DFT results

Ir4Rh2RuCo (space group P2/m) | r²SCAN | cobalt 3d occupation number per atom: 7.6 | mean energy of the filled cobalt 3d states measured from the Fermi level: -2.73 eV | ruthenium 4d occupation number per atom: 7.2 | mean energy of the filled ruthenium 4d states measured from the Fermi level: -3.16 eV | rhodium 4d occupation number per atom: 8.2 | mean energy of the filled rhodium 4d states measured from the Fermi level: -3.20 eV
AuCoSe2 (space group P63/mmc) | r²SCAN | cobalt 3d occupation number per atom: 7.7 | mean energy of the filled cobalt 3d states measured from the Fermi level: -2.13 eV | gold 5d occupation number per atom: 9.6 | mean energy of the filled gold 5d states measured from the Fermi level: -3.74 eV | selenium 4p occupation number per atom: 4.5 | mean energy of the filled selenium 4p states measured from the Fermi level: -4.15 eV